Simulation summary

hybrid DFT (HSE06) predicts that a carbon-on-aluminum substitution in wurtzite aluminum nitride [P6₃mc, no. 186] (charge +2, spin 1/2, about Cs symmetry, nucleus: N with 4 Al at 1.87 to 1.91 Å, 2.89 Å from the atom with the most spin, mean of 2 alike) has an isotropic ¹⁴N hyperfine coupling a of 3.58 MHz, an axial ¹⁴N hyperfine coupling b (A∥ = a + 2b) of 2.25 MHz, a quadrupole coupling eQVzz/h of ¹⁴N of 0.06 MHz, a net spin on the atom (in its Voronoi cell) of 0.038 electrons, a net s spin on the atom (in its PAW sphere) of 0.002 electrons and a net p spin on the atom (in its PAW sphere) of 0.028 electrons.
DD-PBE0 on HSE06 geometries predicts that interstitial O in beta-Si3N4 [P63/m] (charge +1, spin 1/2, about C1 symmetry, nucleus: N with 3 Si at 1.70 to 1.75 Å, 3.29 Å from the atom with the most spin) has an isotropic ¹⁴N hyperfine coupling a of 4.29 MHz, an axial ¹⁴N hyperfine coupling b (A∥ = a + 2b) of 1.12 MHz, a quadrupole coupling eQVzz/h of ¹⁴N of -2.25 MHz and a net spin on the atom (in its Voronoi cell) of 0.018 electrons.